Computed values

layered LiCrO2 (R-3m) by r2SCAN+U -> net magnetization 0.00 μ_B/atom
Fe4Ni5Al10 (I4/m) by r2SCAN -> mean atomic volume 12.3 Å³ per atom
Rb$_3$Ba$_{10}$Cu$_2$Nb$_{15}$O$_{50}$ (P2/m) by HSE06 -> calculated E$_{gap}$ 1.53 eV
PbBi25MnThSe18S3 (P1), (001) surface by r2SCAN+rVV10 -> adsorption energy (E$_{ad}$) of an intact H$_2$O molecule with the exchange-correlation functional employed -0.71 eV
Zn2Be4SeS5 (Cm) by a search for surface states (r2SCAN+rVV10) (remark: may differ on a face or cut of like energy) -> calculated combined extension of occupied and unoccupied surface states into the gap 0.24 eV, calculated in-gap extent of occupied surface states above the bulk VBM 0.00 eV, calculated extension of empty surface states into the gap from the conduction band edge 0.24 eV
kesterite Cu$_2$MgSnSe$_4$ by r2SCAN -> mean atomic volume 24.0 Å³ per atom
BaAl$_2$As$_2$ (P2$_1$/c) by r2SCAN -> mean atomic volume 26.3 Å³ per atom
Y2TeO6 (P321) by HSE06 -> calculated smallest direct band-gap energy E$_g$,dir 5.42 eV, D$_{calc}$ 5.44 g/cc, energy relative to competing phases -122 meV atom⁻¹
Ca$_3$Sn$_2$O$_7$(111) surface (Amm2) by r2SCAN -> specific surface energy 1.07 J m⁻²
Ti$_2$ReGa$_5$(100) surface (P4/mmm), same facet, different termination by r2SCAN -> WF 4.18 eV
TaCoNi$_2$ (Cmcm) by r2SCAN -> net magnetization 0.00 μ_B/atom
La$_8$LuSc$_7$SbAsSe$_{12}$S$_8$Br$_2$ (P1) by r2SCAN -> mean atomic volume 25.5 Å³ per atom